Computed values

[vdW-DF2] scheelite-type BaMoO4 (space group I41/a): ΔHf = -3.0 eV per atom [experiment: formation enthalpy = -373.8 kcal/mol, or -2.702 eV/atom (298 K)]
[rVV10] GeSSe5Ti2 (space group P3m1): bulk elastic modulus = 40 GPa